Simulation summary

At the DFT-HSE06 level, a C dopant on a Zn site in ordered Mg₀.₁₂₅Zn₀.₈₇₅Se (F-43m, no. 216) (ordered alloy, 24g site, CN = 4 (Se), mean bond 2.46 Å) shows a r_min(C–Se), charge state q = -1 of 1.94 Å and a displacement of C from the lattice site in charge state -1 of 1.37 Å.